With HSE06, we obtain for C_i in 4H-SiC (4H polytype, charge 0, spin 1, about Cs symmetry, nucleus: Si with 4 C at 1.78 to 1.88 Å, 2.56 Å from the atom with the most spin) (remark: the isotropic part lacks core polarization) a ²⁹Si isotropic hyperfine coupling constant of -46.1 MHz and an axial spin-dipolar term b of the ²⁹Si A-tensor (A∥ = a_iso + 2b) of -3.47 MHz.

With HSE06, we obtain for Y on Si's site in alpha-quartz SiO2 in P3221 (charge 0, spin 1/2, about C1 symmetry, nucleus: Si with 4 O at 1.60 to 1.67 Å, 1.67 Å from the atom with the most spin) (remark: the isotropic part lacks core polarization) a ²⁹Si isotropic hyperfine coupling constant of 38.7 MHz and an axial spin-dipolar term b of the ²⁹Si A-tensor (A∥ = a_iso + 2b) of -0.91 MHz.

With HSE06, we obtain for the S_Si–Al_Si pair in diamond cubic Si in Fd-3m (charge 0, spin 1/2, about Cs symmetry, nucleus: Si with 3 Si at 2.32 Å, with the most spin) (remark: the isotropic part lacks core polarization) a ²⁹Si isotropic hyperfine coupling constant of -147 MHz and an axial spin-dipolar term b of the ²⁹Si A-tensor (A∥ = a_iso + 2b) of -41.5 MHz.

With DD-PBE0 on HSE06 geometries, we obtain for Ti on Si's site in beta-Si3N4 in P63/m (charge -2, spin 1, about Cs symmetry, nucleus: Si with 4 N at 1.65 to 1.77 Å, 2.82 Å from the atom with the most spin) (remark: the isotropic part lacks core polarization) a ²⁹Si isotropic hyperfine coupling constant of -8.29 MHz and an axial spin-dipolar term b of the ²⁹Si A-tensor (A∥ = a_iso + 2b) of -0.54 MHz.